Simulation summary

a-GaZnO (Ga:Zn = 2:1), O atom (bonded to 3 Ga; 3.40 Å from the defect) at interstitial H (charge -1; as H on metal; nearest metals Ga at 1.5 Å, Zn at 2.2 Å, Ga at 2.7 Å, Ga at 3.2 Å and Zn at 3.7 Å)
functional: LAK on r2SCAN geometries
remark: such values missed their lab check; a learned potential made the glass; usually not the lowest form at this charge
quadrupole coupling C_Q of ¹⁷O: 3.80 MHz

amorphous Ga-Zn oxide (Ga:Zn = 1:1), O atom (bonded to 3 Ga at 1.83 to 1.92 Å), defect-free, quenched sample 8
functional: LAK on r2SCAN geometries
remark: such values missed their lab check; a learned potential made the glass
quadrupole coupling C_Q of ¹⁷O: 4.82 MHz

amorphous oxide with a metal composition of In:Ga:Zn = 1:2:1, O atom (bonded to 2 In and 1 Ga; 3.83 Å from the defect) at interstitial H (charge +1; as a hydroxyl; nearest metals Ga at 2.3 Å, Ga at 2.4 Å, In at 2.8 Å, Ga at 2.9 Å and In at 3.0 Å)
functional: LAK on r2SCAN geometries
remark: such values missed their lab check; a learned potential made the glass; includes a lasting rearrangement of the glass
quadrupole coupling C_Q of ¹⁷O: 4.97 MHz

In2O3 with an amorphous structure, O atom (bonded to 4 In at 2.13 to 2.21 Å), defect-free, quenched sample 7
functional: r2SCAN with semicore states
remark: such values missed their lab check; a learned potential made the glass
quadrupole coupling C_Q of ¹⁷O: -1.17 MHz

a-InZnO (In:Zn = 1:3), O atom (neighbours Zn at 1.91 Å (which has 4 O), Zn at 1.93 Å (4 O), In at 2.08 Å (4 O); 2.58 Å from the defect) at an O vacancy holding two H (charge 0; as two H on metals; the missing O was bonded to 3 In and 1 Zn; nearest metals In at 1.7 Å, Zn at 2.3 Å, In at 2.4 Å, In at 2.7 Å and In at 3.6 Å)
functional: HSE06 on r2SCAN geometries
remark: such values missed their lab check; a learned potential made the glass; the sign means little, as η is near 1
quadrupole coupling C_Q of ¹⁷O: 5.31 MHz
field-gradient asymmetry η: 0.93

a-InGaO (In:Ga = 1:5), O atom (bonded to 3 Ga; 2.98 Å from the defect) at an O vacancy holding one H (charge -1; as H on metal; the missing O was bonded to 3 Ga; nearest metals Ga at 1.9 Å, Ga at 2.1 Å, Ga at 2.2 Å, Ga at 3.2 Å and Ga at 3.3 Å)
functional: LAK on r2SCAN geometries
remark: such values missed their lab check; a learned potential made the glass; metals trap two of the electrons, and in HSE06 such forms are almost never as stable as charge +1
quadrupole coupling C_Q of ¹⁷O: 4.03 MHz

a-InZnO (In:Zn = 1:2), O atom (bonded to 1 In and 3 Zn; 3.31 Å from the defect) at an O vacancy (charge +2; the missing O was bonded to 2 In and 2 Zn; nearest metals Zn at 2.1 Å, Zn at 2.3 Å, In at 2.4 Å, In at 2.4 Å and Zn at 2.8 Å)
functional: r2SCAN
remark: such values missed their lab check; a learned potential made the glass; includes a lasting rearrangement of the glass
quadrupole coupling C_Q of ¹⁷O: 3.55 MHz
field-gradient asymmetry η: 0.47

a-InGaO (In:Ga = 1:2), O atom (bonded to 1 In and 3 Ga; to 1 In and 2 Ga without the defect; 2.99 Å from the defect) at an O vacancy holding two H (charge 0; as two H on metals; the missing O was bonded to 3 Ga; nearest metals Ga at 1.9 Å, Ga at 2.3 Å, Ga at 2.4 Å, Ga at 2.9 Å and Ga at 3.0 Å)
functional: LAK on r2SCAN geometries
remark: such values missed their lab check; a learned potential made the glass
quadrupole coupling C_Q of ¹⁷O: 3.28 MHz

amorphous In-Ga oxide (In:Ga = 2:1), O atom (bonded to 3 In; 2.74 Å from the defect) at an O vacancy holding two H (charge +2; as one H on metal and a hydroxyl; the missing O was bonded to 2 In and 1 Ga; nearest metals Ga at 1.9 Å, In at 2.2 Å, In at 2.2 Å, In at 3.4 Å and In at 3.7 Å)
functional: LAK on r2SCAN geometries
remark: such values missed their lab check; a learned potential made the glass
quadrupole coupling C_Q of ¹⁷O: 2.38 MHz

amorphous oxide with a metal composition of In:Ga:Zn = 3:1:1, O atom (bonded to 2 In, 1 Ga and 1 Zn at 1.90 to 2.30 Å), defect-free, quenched sample 5
functional: r2SCAN with semicore states
remark: such values missed their lab check; a learned potential made the glass; the sign means little, as η is near 1
quadrupole coupling C_Q of ¹⁷O: -2.28 MHz

amorphous InGaZnO4 of low density (5.24 g/cm³), O atom (bonded to 1 In, 1 Ga and 2 Zn; 2.95 Å from the defect) at an O vacancy (charge +2; the missing O was bonded to 1 In, 1 Ga and 1 Zn; nearest metals Ga at 2.4 Å, In at 2.5 Å, Zn at 2.6 Å, Ga at 2.8 Å and Zn at 3.3 Å)
functional: r2SCAN
remark: such values missed their lab check; a learned potential made the glass
quadrupole coupling C_Q of ¹⁷O: 3.11 MHz
field-gradient asymmetry η: 0.26

amorphous oxide with a metal composition of In:Ga:Zn = 5:1:3, O atom (bonded to 1 In, 1 Ga and 1 Zn; 2.73 Å from the defect) at interstitial H (charge -1; as a hydroxyl; nearest metals Ga at 2.3 Å, Zn at 2.4 Å, In at 2.7 Å, Zn at 2.8 Å and In at 2.9 Å)
functional: r2SCAN
remark: such values missed their lab check; a learned potential made the glass; it may ionize in a larger cell; metals trap two of the electrons, and in HSE06 such forms are almost never as stable as charge +1; includes a lasting rearrangement of the glass
quadrupole coupling C_Q of ¹⁷O: 5.43 MHz
field-gradient asymmetry η: 0.23

a-GaZnO (Ga:Zn = 1:2), O atom (bonded to 3 Zn; to 4 Zn without the defect; 3.01 Å from the defect) at an O vacancy (charge +2; the missing O was bonded to 1 Ga and 2 Zn; nearest metals Ga at 1.9 Å, Zn at 2.6 Å, Zn at 3.0 Å, Ga at 3.0 Å and Zn at 3.6 Å)
functional: LAK on r2SCAN geometries
remark: such values missed their lab check; a learned potential made the glass
quadrupole coupling C_Q of ¹⁷O: 2.83 MHz

amorphous In-Ga oxide (In:Ga = 3:1), O atom (bonded to 4 In; 2.44 Å from the defect) at two interstitial H from a split H2 (charge 0; as one H on metal and a hydroxyl; the metals nearest to either H are In at 1.9 Å, In at 2.4 Å, Ga at 2.4 Å, In at 2.5 Å and In at 2.9 Å)
functional: HSE06 on r2SCAN geometries
remark: such values missed their lab check; a learned potential made the glass
quadrupole coupling C_Q of ¹⁷O: 2.61 MHz

a-InZnO (In:Zn = 5:1), O atom (bonded to 4 In and 1 Zn; 3.47 Å from the defect) at an O vacancy with one H 3.7 Å away (charge -1; as H on metal; the missing O was bonded to 3 In; the metals nearest to the vacant site are In at 1.9 Å, In at 2.0 Å, In at 2.4 Å, In at 2.7 Å and Zn at 4.0 Å)
functional: LAK on r2SCAN geometries
remark: such values missed their lab check; a learned potential made the glass; the structure isn't a minimum in HSE06; it may ionize in a larger cell; metals trap two of the electrons, and in HSE06 such forms are almost never as stable as charge +1; the sign means little, as η is near 1
quadrupole coupling C_Q of ¹⁷O: 1.29 MHz

a-InZnO (In:Zn = 1:5), O atom (bonded to 1 In and 3 Zn; 3.10 Å from the defect) at interstitial H (charge -1; as H on metal; nearest metals In at 1.8 Å, Zn at 1.8 Å, Zn at 2.8 Å, Zn at 2.9 Å and Zn at 3.0 Å)
functional: HSE06 on r2SCAN geometries
remark: such values missed their lab check; a learned potential made the glass; usually not the lowest form at this charge
quadrupole coupling C_Q of ¹⁷O: -2.25 MHz

amorphous oxide with a metal composition of In:Ga:Zn = 2:1:3, O atom (bonded to 2 In and 1 Ga; 2.63 Å from the defect) at an O vacancy holding one H (charge +1; as H on metal; the missing O was bonded to 3 In and 1 Zn; nearest metals In at 2.0 Å, Zn at 2.3 Å, In at 2.4 Å, In at 2.5 Å and Zn at 2.8 Å)
functional: r2SCAN
remark: such values missed their lab check; a learned potential made the glass
quadrupole coupling C_Q of ¹⁷O: 4.48 MHz
field-gradient asymmetry η: 0.37

amorphous oxide with a metal composition of In:Ga:Zn = 3:2:1, O atom (bonded to 1 In and 2 Ga; 2.85 Å from the defect) at an O vacancy holding one H (charge -1; as H on metal; the missing O was bonded to 1 In and 2 Ga; nearest metals Ga at 1.8 Å, In at 2.4 Å, Ga at 2.8 Å, In at 3.4 Å and Ga at 3.5 Å)
functional: HSE06 on r2SCAN geometries
remark: such values missed their lab check; a learned potential made the glass; it may ionize in a larger cell; metals trap two of the electrons, and in HSE06 such forms are almost never as stable as charge +1
quadrupole coupling C_Q of ¹⁷O: 5.90 MHz

amorphous In-Ga-Zn oxide (In:Ga:Zn = 10:1:1), O atom (bonded to 4 In; 3.03 Å from the defect) at interstitial H (charge +1; as a hydroxyl; nearest metals In at 2.6 Å, In at 2.6 Å, Zn at 2.7 Å, In at 2.8 Å and In at 3.3 Å)
functional: HSE06 on r2SCAN geometries
remark: such values missed their lab check; a learned potential made the glass
quadrupole coupling C_Q of ¹⁷O: 2.07 MHz

amorphous oxide with a metal composition of In:Ga:Zn = 1:4:1, O atom (bonded to 2 In and 1 Ga; to 3 In and 1 Ga without the defect; 2.58 Å from the defect) at interstitial H (charge -1; as a hydroxyl; nearest metals Ga at 2.5 Å, Zn at 2.7 Å, In at 2.7 Å, Ga at 3.0 Å and In at 3.0 Å)
functional: HSE06 on r2SCAN geometries
remark: such values missed their lab check; a learned potential made the glass; it may ionize in a larger cell; metals trap two of the electrons, and in HSE06 such forms are almost never as stable as charge +1; includes a lasting rearrangement of the glass
quadrupole coupling C_Q of ¹⁷O: 4.17 MHz

a-InGaO (In:Ga = 1:1), O atom (bonded to 1 In and 2 Ga; 2.94 Å from the defect) at an O vacancy holding one H (charge +1; as H on metal; the missing O was bonded to 1 In and 2 Ga; nearest metals Ga at 1.9 Å, In at 2.3 Å, Ga at 2.8 Å, In at 3.5 Å and In at 3.6 Å)
functional: r2SCAN
remark: such values missed their lab check; a learned potential made the glass
quadrupole coupling C_Q of ¹⁷O: 5.53 MHz
field-gradient asymmetry η: 0.16

a-InZnO (In:Zn = 2:1), O atom (bonded to 4 In; 3.10 Å from the defect) at an O vacancy (charge +2; the missing O was bonded to 3 In; nearest metals In at 2.0 Å, In at 2.3 Å, Zn at 3.3 Å, In at 3.3 Å and In at 3.6 Å)
functional: LAK on r2SCAN geometries
remark: such values missed their lab check; a learned potential made the glass; the structure isn't a minimum in HSE06; includes a lasting rearrangement of the glass
quadrupole coupling C_Q of ¹⁷O: -1.88 MHz

amorphous oxide with a metal composition of In:Ga:Zn = 5:1:6, O atom (bonded to 3 In; 2.91 Å from the defect) at an O vacancy holding one H (charge -1; as H on metal; the missing O was bonded to 3 In and 1 Ga; nearest metals In at 2.2 Å, In at 2.6 Å, Ga at 2.7 Å, In at 2.8 Å and In at 3.3 Å)
functional: r2SCAN
remark: such values missed their lab check; a learned potential made the glass; it may ionize in a larger cell; metals trap two of the electrons, and in HSE06 such forms are almost never as stable as charge +1
quadrupole coupling C_Q of ¹⁷O: 5.48 MHz
field-gradient asymmetry η: 0.53

amorphous oxide with a metal composition of In:Ga:Zn = 2:3:1, O atom (bonded to 2 In and 1 Ga; 3.62 Å from the defect) at an O vacancy holding two H (charge 0; as two H on metals; the missing O was bonded to 1 In and 2 Ga; nearest metals In at 1.9 Å, Ga at 2.0 Å, Ga at 2.5 Å, Ga at 3.2 Å and Ga at 3.6 Å)
functional: LAK on r2SCAN geometries
remark: such values missed their lab check; a learned potential made the glass; includes a lasting rearrangement of the glass
quadrupole coupling C_Q of ¹⁷O: 5.33 MHz

Ga2O3 with an amorphous structure, O atom (bonded to 3 Ga; 2.91 Å from the defect) at interstitial H (charge +1; as a hydroxyl; nearest metals Ga at 2.4 Å, Ga at 2.5 Å, Ga at 3.0 Å, Ga at 3.1 Å and Ga at 3.2 Å)
functional: LAK on r2SCAN geometries
remark: such values missed their lab check; a learned potential made the glass
quadrupole coupling C_Q of ¹⁷O: 5.38 MHz

a-GaZnO (Ga:Zn = 5:1), O atom (bonded to 3 Ga; 3.90 Å from the defect) at interstitial H (charge +1; as a hydroxyl; nearest metals Ga at 2.4 Å, Ga at 2.5 Å, Ga at 2.5 Å, Zn at 3.0 Å and Ga at 3.1 Å)
functional: r2SCAN
remark: such values missed their lab check; a learned potential made the glass
quadrupole coupling C_Q of ¹⁷O: 6.18 MHz
field-gradient asymmetry η: 0.49